Simulation summary

* HfZrSeS5 [Pm]: rev-vdW-DF2 density 4.99 g/cm³, decomposition energy ΔE_d (compound minus competing phases) 6 meV atom⁻¹
* YInO3 [P63cm], temperature: 300, mass of: In, mass: 45.0: Boltzmann equation in r²SCAN, with In's mass set to 45 wave-like tunneling fraction of the lattice thermal conductivity at 300 K from the Boltzmann transport equation in r2SCAN with the mass of one element altered 5.30 %, Γ_4ph/Γ_total of heat-carrying phonons at 300 K (r2SCAN, BTE, mass of one element changed) 2.9 %, Λ_50 at 300 K (phonon BTE, r2SCAN, mass of one element changed) 82.8 nm, κ_ph,a (300 K, r2SCAN BTE, modified mass for one atomic species) 11.57 W/(m·K), b-direction κ_ph at 300 K from the Peierls–Boltzmann equation at the r²SCAN level, with one element assigned a different atomic mass 11.57 W/(m·K), κ_ph ∥ c (300 K, phonon BTE, DFT-r2SCAN, modified mass for one element) 12.20 W/(m·K)